* Rh<sub>4</sub>VHf<sub>3</sub> [I4/mmm]: PET-OMat-S (machine-learned potential) lowest optical phonon frequency at Γ (imaginary shown as negative) -76.98 cm^-1